At the HSE06 on r²SCAN geometries level, a Ga atom (neighbours O at 1.82, 1.89 and 1.94 Å; H at 1.60 Å; nearest metal Zn at 3.19 Å; 1.6 Å from the defect) at an O vacancy holding one H (charge -1; as H on metal; the missing O was bonded to 1 In, 1 Ga and 1 Zn; nearest metals Ga at 1.8 Å, Zn at 2.1 Å, In at 2.6 Å, Zn at 3.0 Å and Ga at 3.2 Å) in a-InGaZnO (In:Ga:Zn = 1:2:1) (remark: such values missed their lab check; a learned potential made the glass; it may ionize in a larger cell; metals trap two of the electrons, and in HSE06 such forms are almost never as stable as charge +1) shows a quadrupole coupling C_Q of ⁷¹Ga of -24.7 MHz and a field-gradient asymmetry η of 0.68.

At the rev-vdW-DF2 level, H abstraction from adsorbed Ru(acac)2(CO)$_2$, giving Ru(CH$_3$C(O)CHC(CH$_2$)O)(acac)(CO)$_2$* and H*, on ruthenium(0001) bearing a CH$_3$ precoverage of 5.0 nm⁻² (1.59 nm² cell, acac: acetylacetonate) (remark: this method missed its lab check on clean surfaces' barriers) shows an activation barrier from the adsorbed reactant of 0.18 eV and an energy of the transition state less that on the clean surface, both relative to the gas of 1.48 eV.

According to r²SCAN+rVV10//rev-vdW-DF2, the reaction AlH(N(CH3)2)2* → AlH(N(CH3)2)* + N(CH3)2* on Al-terminated Ni2Al3(10-11) (remark: the same calculation in rev-vdW-DF2 missed its lab check) has an activation barrier from the adsorbed reactant of 0.72 eV and an energy of the transition state relative to the gas-phase reactant of -2.71 eV.

At the RPBE on rescaled r²SCAN geometries level, a free-standing (110) slab, 0.78 nm thick, of tantalum nitride (TaN) in #225 (5-layer slab) shows a largest atomic magnetic moment of 0.18 μB, a lowest atomic magnetic moment (negative if opposed to the largest) of -0.01 μB and a net sum of the atomic magnetic moments (per 10-atom cell) of 0.37 μB.

According to LC-ωPBE-D3(BJ)/SMD//B3LYP-D4, the aqueous oxidation of the Si-Si bond of SiH-Si under the dimer of a nine-atom cage cut from Si(100) and capped with H (a cluster model of silicon) by peracetic acid (3 additional explicit water molecules, 1 M etchant, single-step oxidation, alternative to the lowest pathway found) (remark: this method missed its lab check) has a Gibbs energy barrier at 25 °C (largest rise from the reactants or any minimum reached first) of 131.5 kJ/mol.

At the PBEsol (partly with r²SCAN force constants) + T-matrix level, a zinc interstitial defect in zincblende boron arsenide (defect charge of +2) (remark: not checked against measurements) shows a lowest resonant phonon-scattering frequency (sharp or broad, from the scattering phase shifts) of 3.8 THz.

At the DFT-HSE06 level, the complex formed by iron on the gallium site and zinc on the gallium site in monoclinic gallium(III) oxide (charge +2, spin 3, on the Ga site with 4 O at a mean 1.84 Å and the Ga site with 6 O at a mean 2.00 Å, about C1 symmetry, nucleus: O with 3 Ga at 1.87 to 2.04 Å, 5.77 Å from the atom with the most spin) (remark: the ground state is unsure) shows a principal ¹⁷O hyperfine value (smallest in size) of -2.71 MHz, a principal ¹⁷O hyperfine value (middle in size) of -2.75 MHz, a principal ¹⁷O hyperfine value (largest in size) of -27.4 MHz and a core-polarization part of the isotropic ¹⁷O hyperfine coupling of 7.00 MHz.

At the binary-encounter-Bethe (BEB) theory on G0W0 levels//ωB97X-D3(BJ) level, gaseous GaMeCl (name: chloro(methyl)gallium) (remark: not checked against measurements) shows a total electron-impact ionization cross section at 10 eV of 0.214 Å², a total electron-impact ionization cross section at 12 eV of 0.615 Å², a total electron-impact ionization cross section at 15 eV of 1.92 Å², a total electron-impact ionization cross section at 20 eV of 4.37 Å², a total electron-impact ionization cross section at 30 eV of 7.41 Å² and a total electron-impact ionization cross section at 50 eV of 9.68 Å².

At the DFT-HSE06 level, an N atom (bonded to 1 H at 1.02 Å and 2 Si at 1.75 to 1.81 Å; 2.7 Å from the defect's centre; 2.2 Å into the amorphous Si3N4 from the interface at the N face (000-1) of Al0.25Ga0.75N) at an N vacancy (charge -1; 3.7 Å into the amorphous Si3N4 from the interface at the N face (000-1) of Al0.25Ga0.75N) in a stack of Si$_3$N$_4$/Al$_{0.25}$Ga$_{0.75}$N (polar faces) (remark: one small model of the interface) shows an intrinsic-atomic-orbital (IAO) charge of N (ground state) of -0.97 e.

According to rev-vdW-DF2, the dissociation of adsorbed H$_2$ into 2 H adatoms on Rh(211) at an acetylacetonate coverage of 2.2 nm⁻² (1.78 nm² cell, acac: acetylacetonate) (remark: this method missed its lab check on clean surfaces' barriers; it may split as it lands) has an activation barrier from the adsorbed reactant of 0.02 eV.

According to PBE0-D3(BJ)/SMD//B3LYP-D4, the aqueous cleavage of the Si-N bond of Si(NH2)2(OH)-NHSiH3 (a cluster model of silicon nitride) by H3PO4 (no further explicit waters, etchant at 1 mol/L, associative path) (remark: this method missed its lab check; the vibrations don't confirm a saddle) has a Gibbs energy of the second transition state relative to the separated reactants (H transfer, 25 °C) of -39.6 kJ/mol.

According to DFT-HSE06, Ni on Si's site in zinc-blende SiGe in F-43m (an ordered alloy, charge -1, spin 1/2, about Cs symmetry, nucleus: Si with 4 Ge at 2.40 to 2.43 Å, 3.96 Å from the atom with the most spin, mean of 2 alike) (remark: not the lowest state that a search found; not HSE06's ground state) has a net spin on the atom (in its Voronoi cell) of -0.009 electrons, a net s spin on the atom (in its PAW sphere) of -0.001 electrons and a net p spin on the atom (in its PAW sphere) of -0.006 electrons.

At the DFT-r2SCAN level, the complex formed by sulfur on the oxygen site and interstitial oxygen in monoclinic hafnia in #14 (lowest-energy configuration for each charge state) (remark: not checked against measurements) shows a lowest principal value of the elastic dipole (positive if it expands the crystal) (charge -2, Fermi level at the valence band top) of 4.6 eV, a middle principal value of the elastic dipole (positive if it expands the crystal) (charge -2, Fermi level at the valence band top) of 14.5 eV and a highest principal value of the elastic dipole (positive if it expands the crystal) (charge -2, Fermi level at the valence band top) of 25.1 eV.

At the DFT-HSE06 level, sulfur on the oxygen site in ordered Hf$_{0.5}$Zr$_{0.5}$O$_2$ in #7 (polar orthorhombic phase, Hf and Zr in alternate (001) planes, charge +1, spin 1/2, on the O site with 2 Hf and 1 Zr at a mean 2.11 Å, about C1 symmetry, nucleus: O with 2 Zr at 2.05 to 2.14 Å and 1 Hf at 2.14 Å, 3.02 Å from the atom with the most spin) (remark: this charge is never the stable one) shows a principal ¹⁷O hyperfine value (smallest in size) of -3.25 MHz, a principal ¹⁷O hyperfine value (middle in size) of -3.35 MHz, a principal ¹⁷O hyperfine value (largest in size) of -12.4 MHz and a core-polarization part of the isotropic ¹⁷O hyperfine coupling of 2.35 MHz.

At the PBE0-D3(BJ)/SMD//B3LYP-D4 level, Si–O bond cleavage in SiF$_3$-OSiH$_3$ (a cluster model of SiO$_2$) by OH⁻ in aqueous solution (1 M etchant, no further explicit water, associative path) (remark: this method missed its lab check; with so few waters the barrier may be far off) shows a Gibbs energy barrier at 25 °C (largest rise from the reactants or any minimum reached first) of 87.6 kJ/mol and a log10 of the Eyring rate per bond in s⁻¹ (25 °C, 1 mol/L of etchant) of -2.6.

At the DD-r²SCAN level, tin on the zirconium site in m-zirconium dioxide (total spin moment of 1 μB in the -1 charge state and 0 μB in the -2 charge state) (remark: one charge is never the lowest (negative U)) shows a transition level above valence band (-1/-2) of 4.61 eV and a transition level below conduction band (-1/-2) of 1.40 eV.